crystal & symmetry & system & functional & remark & result & observed \\
\hline
(001) TaW$_2$Mo$_8$ surface & C2/m & d$_{slab}$ = 11.9 Å & r2SCAN+SOC & - & density of electronic states g(E) within roughly 0.2 eV on either side of the Fermi level 0.629 states/eV per atom & - \\
Rh2TbGe2 & #139 & - & LDA+U & - & density of electronic states g(E) within roughly 0.2 eV on either side of the Fermi level 0.478 states/eV per atom; spin polarization around the Fermi energy 4.22 %; largest single-site spin moment (m$_{max}$) 5.962 Bohr magnetons & ordered moment 9.4 μB (for Tb) \\
Sr2IrO3 & - & (100) film, about 7 Å thick (on the ordered crystal's own axes), with Co for the outermost Ir & optB88-vdW & - & density of electronic states g(E) within roughly 0.2 eV on either side of the Fermi level 0.603 states/eV per atom; spin polarization around the Fermi energy -46.43 %; largest single-site spin moment (m$_{max}$) 1.724 Bohr magnetons & - \\
(001) AgCu surface & P2$_1$/m & d$_{slab}$ = 17.9 Å & DFT (r2SCAN) & - & density of electronic states g(E) within roughly 0.2 eV on either side of the Fermi level 0.267 states/eV per atom & - \\
ZrAg$_2$In & P4mm & - & DFT (r2SCAN) & - & density of electronic states g(E) within roughly 0.2 eV on either side of the Fermi level 0.552 states/eV per atom; mean magnitude of the group velocity on the Fermi surface 5.171 10⁵ m/s & - \\
Ni$_5$SiSe$_2$ & I4/mmm & - & DFT (r2SCAN) & - & density of electronic states g(E) within roughly 0.2 eV on either side of the Fermi level 0.529 states/eV per atom & - \\
Ti3Nb3GeSi2 & P-62m & (10-10) surface, 11.8 Å film & rev-vdW-DF2 & - & density of electronic states g(E) within roughly 0.2 eV on either side of the Fermi level 0.878 states/eV per atom & - \\
(11$\bar{2}$0) Y$_2$BiTe surface & R$\bar{3}$m & d$_{slab}$ = 4.4 Å & r2SCAN+D3(BJ)-ATM+SOC & doubtful & density of electronic states g(E) within roughly 0.2 eV on either side of the Fermi level 0.731 states/eV per atom & - \\